According to r²SCAN with HSE06's shift, amorphous Al58Y30Hf12 oxynitride with 24% N (remark: a learned potential made the glass) has a calculated Tauc bandgap Eg of 4.519 eV and a refractive index at 633 nm of 1.953.
According to r²SCAN with HSE06's shift, a-In10Ge38Se52 (at.%) (remark: a learned potential made the glass; this method failed a lab check: Tauc gap, between like materials) has a calculated Tauc bandgap Eg of 0.873 eV.